First-principles data

When gaseous ScCl2Br (name: bromodichloroscandium) is calculated with B2GP-PLYP-D3(BJ)//ωB97X-D3(BJ) (remark: not checked against measurements), the first vertical ionization energy is 11.04 eV, the adiabatic ionization energy (AIE) is 10.49 eV, the vertical electron affinity EA_v is 1.59 eV, the EA (adiabatic) is 1.84 eV and the VDE (anion) is 2.10 eV.